Computed values

Compound  Space group  Case  Theory  Remark  Result
HoTl$_{4}$In$_{5}$ intermetallic  Cmmm  -  r²SCAN  4f moments left out  magnetic moment 0.00 μB/atom
SrMg6Cd2  P4/mmm  (111) surface  r²SCAN  perhaps lowered by a distortion  E$_{surf}$ 0.71 J m⁻²
Sn$_{2}$SeCl$_{2}$  P$\bar{3}$m1  -  r²SCAN+rVV10  -  theoretical density 4.54 g/cm³; decomposition energy (negative if stable) 93 meV per atom; cohesive energy of the solid 3.28 eV per atom
ZrBrCl$_{4}$  P$\bar{1}$  -  optB86b-vdW  -  magnetic moment 0.00 μB/atom